Simulation summary

TiSe3 (P21/m), (10-2) surface by r2SCAN+rVV10 → γ_surf 0.3 J/m^2
(102)-oriented BeCdSn2As4 surface (I-42m) by r2SCAN+rVV10 → γ_surf 0.8 J/m^2
CrNb8Mo3O32 (P1), (001) surface, no spin by r2SCAN (remark: may be polar) → γ_surf 0.8 J/m^2
UPtGa (P-62m), (11-21) surface by r2SCAN → γ_surf 1.3 J/m^2
(110)-oriented anti-K2NiF4-type Ca4As2O surface by r2SCAN+rVV10 → γ_surf 0.9 J/m^2
(10-11)-oriented ordered HgTe0.8Se0.2 surface (R3m) by r2SCAN → γ_surf 0.2 J/m^2
(110)-oriented MoP2O7 surface (C2) by r2SCAN+U (remark: may be polar) → γ_surf 1.2 J/m^2
(10-2)-oriented Ba3Ge2Se7 surface (P2_1/c) by r2SCAN+rVV10 → γ_surf 0.5 J/m^2
(10-10)-oriented Nd3MgIn2 surface (P-3m1) by r2SCAN → γ_surf 1.0 J/m^2
AgCuAl2Se4 (I-4), (211) surface by r2SCAN → γ_surf 0.5 J/m^2
(010)-oriented Ba8Sr7Bi8In8ZrO48 surface (P1) by r2SCAN (remark: may be polar) → γ_surf 1.0 J/m^2
(010)-oriented WAlB MAB phase surface by r2SCAN → γ_surf 2.1 J/m^2